An O atom (bonded to 2 In and 1 Zn; 3.64 Å from the defect) at interstitial H (charge -1; as a hydroxyl; nearest metals Ga at 2.4 Å, In at 2.6 Å, In at 2.6 Å, Zn at 3.0 Å and Ga at 3.2 Å) in a-InGaZnO₄ (cooling rate 270 K/ps) was studied in r²SCAN (remark: not checked against measurements; a learned potential made the glass; it may ionize in a larger cell; metals trap two of the electrons, and in HSE06 such forms are almost never as stable as charge +1; includes a lasting rearrangement of the glass; without the cell's charged background, about 0.2 eV higher per unit of positive charge; with the core hole its sign may differ), where its ΔE_B(O 1s, initial state) with respect to the pristine-film O average equals -0.29 eV and its change in the atom's initial-state O 1s binding energy on introducing the defect equals 0.24 eV.